- LaAgSn$_{2}$ intermetallic [Cmcm]: r2SCAN width of hyperbolic range 0.00 eV, mean interband ε2 from 800 to 2500 nm 38
- Zr4CuGe [P4/mcc]: r2SCAN width of hyperbolic range 0.00 eV, mean interband ε2 from 800 to 2500 nm 44
- Ba$_{3}$Pt$_{4}$Sn$_{4}$ intermetallic [Immm]: r2SCAN width of hyperbolic range 0.00 eV, mean interband ε2 from 800 to 2500 nm 30
- Sc2ZrS3 [P63/mmc]: r2SCAN width of hyperbolic range 0.00 eV, mean interband ε2 from 800 to 2500 nm 45
- BaIrGeBi [P4/nmm]: r2SCAN+rVV10 width of hyperbolic range 0.85 eV, mean interband ε2 from 800 to 2500 nm 12
- Bi$_{3}$La$_{8}$Te$_{4}$Se [R$\bar{3}$m]: r2SCAN+rVV10 width of hyperbolic range 0.00 eV, mean interband ε2 from 800 to 2500 nm 3.9
- Pt3Ag4 [C2/m]: r2SCAN width of hyperbolic range 0.00 eV, mean interband ε2 from 800 to 2500 nm 42
- Y$_{2}$Ru$_{3}$Ir intermetallic [P6$_{3}$/mmc]: r2SCAN width of hyperbolic range 0.00 eV, mean interband ε2 from 800 to 2500 nm 45